First-principles data

| Compound | Symmetry | Case | Method | Remark | Result |
|---|---|---|---|---|---|
| amorphous In-Ga-O with In:Ga = 1:1 | - | Ga atom (bonded to 5 O; 2.62 Å from the defect) at interstitial H (charge -1; as a hydroxyl; nearest metals In at 2.4 Å, Ga at 2.6 Å, In at 2.8 Å, Ga at 3.1 Å and Ga at 3.3 Å) | r²SCAN | such values missed their lab check; a learned potential made the glass; metals trap two of the electrons, and in HSE06 such forms are almost never as stable as charge +1 | ⁷¹Ga C_Q 27.9 MHz; asymmetry parameter η of the electric field gradient tensor 0.68 |
| clean Ta(110) | - | ordered monolayer of the alkyne C10H18 (R-C≡CH → RCC* + ½ H2, R = octyl), 5.21 molecules per nm², 2 per cell | optB88-vdW on rev-vdW-DF2 geometries | this kind of calculation missed its lab check; such changes were mostly too negative; noisy by about 0.05 eV | work function difference (coated minus uncoated) -0.85 eV |
| adsorbed B on the stepped (211) face of Rh | - | 1.4 B atoms/nm², most stable site | rev-vdW-DF2 | - | B vibrational frequency (lowest of three modes, frozen lattice) 287 cm-1; vibrational wavenumber of B in the frozen host (intermediate mode of three) 567 cm-1; highest of the three B normal-mode frequencies in a rigid host 581 cm-1 |
| Ru(0001), with a full layer of H in fcc hollows | - | N atom (in a molecule with no bond to the surface; bonded to H, C and N) of intact adsorbed benzotriazole, coverage 0.99 per nm² | RPBE ΔSCF on r2SCAN+rVV10 geometries | its lab check passed, but had no case like this; a charge-transfer final state, so the main line may lie higher | BE(N 1s) relative to the Fermi edge with single-line experimental calibration 400.61 eV |
| rearranged form of bare C54-TiSi2(001), after adsorbing 15.3 Br per nm² | - | removal of one surface atom as SiBr4(g), 1.57 nm² cell | rev-vdW-DF2//r2SCAN+rVV10 | not checked against measurements; a lower structure may exist; a rebuilt layer, which a real surface needn't reach; an upper bound; r2SCAN+rVV10's magnetism here may be an artefact | ΔE_rem (minimum over sites found, any ligands supplied by the surface) 0.35 eV |
| single Au atom adsorbed at a close-packed step of Pt(100) | - | - | transition-state theory on r2SCAN+rVV10 | this method missed its lab check on barriers; the program warned about an electronic state | periphery-diffusion hopping rate per path along the foot of the step at 25 °C 190000 s⁻¹; periphery-diffusion hopping rate per path along the foot of the step at 100 °C 5.1e+06 s⁻¹; periphery-diffusion hopping rate per path along the foot of the step at 250 °C 2.2e+08 s⁻¹; periphery-diffusion hopping rate per path along the foot of the step at 400 °C 1.8e+09 s⁻¹ |
| amorphous In-Ga-Zn oxide (In:Ga:Zn = 1:4:1) | - | O atom (bonded to 2 Ga and 1 Zn at 1.83 to 2.03 Å), defect-free, quenched sample 7 | r²SCAN | such values missed their lab check; a learned potential made the glass | ¹⁷O quadrupolar coupling constant C_Q 5.01 MHz; asymmetry parameter η of the electric field gradient tensor 0.30 |
| indium gallium zinc oxide | P2/m, no. 10 | substitutional Li on the Zn site next to substitutional W on the In site, Ga and Zn ordered in rows, charge +1, spin 1/2, on the In site with 6 O at a mean 2.19 Å, about C1 symmetry, nucleus: O with 1 W at 2.00 Å, 1 Zn at 2.06 Å and 2 In at 2.22 to 2.24 Å, 2.0 Å from the atom with the most spin | HSE | sensitive to the k-mesh | isotropic ¹⁷O hyperfine constant A_iso -2.98 MHz; A_dip(¹⁷O) (A∥ = A_iso + 2A_dip) -6.12 MHz; ¹⁷O quadrupolar coupling constant CQ -0.95 MHz; ηQ 0.76; integrated spin magnetization in the atom's Voronoi volume 0.047 electrons; p-projected spin magnetization within the atom's PAW sphere 0.015 electrons |
| crystalline Si(001) with a nitrided SiO2 overlayer | - | added Cl atom (bonded to 1 Si at 2.06 Å; 0.5 Å into the amorphous SiO2 from the interface) at a Si dangling bond (backed by three Si) with added Cl (charge 0; 0.4 Å into the Si from the interface) in a stack | HSE | one small model of the interface | chlorine partial atomic charge (IAO scheme, ground state) -0.27 e |
| Si–C bond breaking by HF molecules in aqueous solution for Si(OH)3–C6H5, a cluster model of an unexposed or plasma-treated low-k dielectric film | - | 3 further explicit waters, etchant at 1 mol/L, direct path with no adduct | r2SCAN-D4/SMD//B3LYP-D4 | this method missed its lab check; the change with temperature is unreliable | log10 of the reaction rate per bond in 1/s from the Eyring equation at 80 °C with 1 M etchant -4.8 |
| α-SnO | P4/nmm | N on O's site next to interstitial H, charge 0, atom: Sn with 1 N at 2.18 Å and 3 O at 2.18 to 2.28 Å, 2.2 Å from the defect | PBEsol ΔSCF on r2SCAN geometries | such values missed their lab check, which had only other elements | Sn 3d core-level shift relative to the perfect crystal -0.24 eV |
| regular near-interface Ge–Ge bond in GeO2/Ge(001) model 2 | - | 0.0 Å into the Ge from interface 1, total charge 0, reaction: Ge-Ge + H2O → Ge-OH + H-Ge | r²SCAN | one path at one site in one model; the bonds that change differ from those named; not checked against measurements | ETS − EIS 1.74 eV; reverse reaction barrier 1.00 eV; energy of reaction (final minus initial state) 0.74 eV |
| ordered Hf0.5Zr0.5O2 | Pc, no. 7 | substitutional Al on the Hf site next to substitutional Si on the Hf site, polar orthorhombic phase, Hf and Zr in alternate (001) planes, charge 0, spin 1/2, about C1 symmetry, nucleus: O with 2 Hf at 2.04 to 2.13 Å and 1 Zr at 2.15 Å, 4.85 Å from the atom with the most spin | r2SCAN on HSE06 geometries | a lower, rearranged state exists; in a test radical the isotropic part was over 25% off the all-electron value | isotropic ¹⁷O hyperfine constant A_iso -5.17 MHz; A_dip(¹⁷O) (A∥ = A_iso + 2A_dip) -3.88 MHz |
| cubic Y2O3 | Ia-3 | Ca on Y's site next to Ge on Y's site, charge +1, spin 1/2, on the Y site with 6 O at a mean 2.28 Å and the Y site with 6 O at a mean 2.28 Å, about C1 symmetry, nucleus: O with 2 Y at 2.23 to 2.29 Å and 1 Ca at 2.38 Å, with the most spin | HSE | - | isotropic ¹⁷O hyperfine constant A_iso -40.9 MHz; A_dip(¹⁷O) (A∥ = A_iso + 2A_dip) -126 MHz; ¹⁷O quadrupolar coupling constant CQ -15.5 MHz; ηQ 0.06; integrated spin magnetization in the atom's Voronoi volume 0.863 electrons; s-projected spin magnetization within the atom's PAW sphere 0.011 electrons |
| amorphous InGaZnO_x (In/Ga/Zn molar ratio 1/1/2) | - | Zn atom (neighbours O at 1.99, 2.00 and 2.01 Å; H at 1.60 Å; nearest metal Zn at 2.66 Å; 1.6 Å from the defect) at interstitial H (charge -1; as H on metal; nearest metals Zn at 1.6 Å, Zn at 1.9 Å, Ga at 2.5 Å, Zn at 2.6 Å and Ga at 3.0 Å) | r2SCAN ΔSCF | not checked against measurements; a learned potential made the glass; usually not the lowest form at this charge; without the cell's charged background, about 0.2 eV higher per unit of positive charge | Zn 2p BE shift vs. mean Zn BE of the defect-free film 0.03 eV |
| amorphous InGaZnO_x (In/Ga/Zn molar ratio 4/1/1) | - | O atom (of those within 4 Å) whose 1s level changes most at an O vacancy (charge 0) | r2SCAN with a full core hole | such values missed their lab check; a learned potential made the glass; some sites may ionize in a larger cell; some sites aren't minima in HSE06; some sites include a lasting rearrangement of the glass | dispersion (1 s.d.) of oxygen K-edge X-ray absorption centroids across 25 sites 0.27 eV; O K-edge XAS centroid (528–548 eV, 1 eV broadening, calibrated to the measured ZnO peak), averaged over the 4 sites bonded to 2 In and 1 Ga 538.39 eV; O K-edge XAS centroid (528–548 eV, 1 eV broadening, calibrated to the measured ZnO peak), averaged over the 3 sites bonded to 2 In and 1 Zn 538.40 eV; mean O K-edge centroid energy for O bonded to 3 In (3 sites, 528–548 eV window, 1 eV broadening, calibrated against the experimental ZnO peak) 538.29 eV; O K-edge XAS centroid (528–548 eV, 1 eV broadening, calibrated to the measured ZnO peak), averaged over the 3 sites bonded to 3 In and 1 Zn 538.33 eV; mean O K-edge centroid energy for O bonded to 4 In (6 sites, 528–548 eV window, 1 eV broadening, calibrated against the experimental ZnO peak) 538.10 eV |
| isolated slab with 6 metal-atom layers built from bulk P21/c Hf0.5Zr0.5O2 in the (-111) orientation | - | Hf and Zr in alternate planes, bare, doped with 2 Dy for Hf and 1 O vacancy per 44 Å² cell, dopants in the outermost cation layer | one-shot HSE06 on r2SCAN+rVV10 orbitals and geometries | not checked against measurements | solution energy per Dy from bixbyite-type (C-type) Dy2O3, precipitating monoclinic HfO2 -0.335 eV per Dy |
| stibnite Sb2S3 | Pnma | interstitial Al | r2SCAN+rVV10 with HSE06 band edges | a lower state may be missing | no-phonon line energy for electron trapping by the defect in charge state +2 1.03 eV; relaxation energy for electron capture in charge state +2 0.84 eV |
| a parallel bilayer of MgBr2 on HfSe2 in AbC AbC stacking | - | sites lettered from the bottom, anions in capitals, strained to a common lattice | r2SCAN+rVV10 | not checked against measurements | Ev(Γ) vs. top-surface vacuum level -5.867 eV; layer 1 contribution to the VBM (layers counted from the bottom) 100 %; layer 2 contribution to the VBM (layers counted from the bottom) 0.00 %; M-point conduction-band minimum (CBM) measured from the upper-surface vacuum level -4.842 eV; fraction of the CBM probability density in layer 1 from the bottom 100 %; fraction of the CBM probability density in layer 2 from the bottom 0.00 % |
| amorphous-phase Ga2O3 | - | O atom (bonded to 3 Ga at 1.85 to 1.92 Å) (the higher in coupling of 2 such), defect-free, quenched sample 6 | r²SCAN | such values missed their lab check; a learned potential made the glass | ¹⁷O quadrupolar coupling constant C_Q 6.37 MHz; asymmetry parameter η of the electric field gradient tensor 0.24 |
| α-cristobalite SiO2(101) with a single-silanol density of 4.9 nm⁻² | - | band of the bend of OH bonded to Si (mixed with the Si-O stretch of OH bonded to Si; motion of the slab's own bonds; 4 modes per cell) at the reacting site after the step O-H* + SiMe3Cl → O-SiMe2Cl* + CH4, 1.6 nm² cell | GGA-PBEsol | not checked against measurements; the product may have lower forms | per-cell infrared absorption intensity for light polarized normal to the surface 280 km/mol |
| amorphous In-Ga-O with In:Ga = 1:2 | - | O atom (bonded to 1 In and 2 Ga at 1.82 to 2.11 Å), defect-free, quenched sample 4 | r²SCAN | such values missed their lab check; a learned potential made the glass | ¹⁷O quadrupolar coupling constant C_Q 5.64 MHz; asymmetry parameter η of the electric field gradient tensor 0.29 |
| dangling bond on a Ga atom bonded to three N, with H added, near the interface of Si3N4 on the polar orientations of GaN | - | 0.6 Å into the GaN from interface 1, the Ga face, (0001), of GaN against Si3N4 | r²SCAN | one site in one model; a lower structure may be missing; not checked against measurements | reaction energy ΔE of passivation by atom exchange with H2 molecules, for a Fermi level in the middle of the GaN band gap (ΔE < 0 if exothermic) -0.33 eV |
| reaction Hf(HCl)CpNCl2* → HfCpNCl2* + HCl* on Hf/N-terminated HfN(100) | - | - | harmonic transition-state theory on r2SCAN+rVV10//rev-vdW-DF2 | the same calculation in rev-vdW-DF2 missed its lab check on barriers; an adsorbate's ring lies on the surface, and has nearly left its metal; freeing the products takes more than this barrier; only an estimate, as no saddle converged; a reactant or product has no intact minimum | log10 of the forward rate coefficient in s⁻¹ at 200 °C 9.9; log10 of the forward rate coefficient in s⁻¹ at 300 °C 10.4; log10 of the forward rate coefficient in s⁻¹ at 400 °C 10.6 |